crystal, space group, functional, hole eff. mass (directional harmonic avg.) [mₑ]
rhombohedral PbSc2ZrO6, #155, PBEsol, 2.948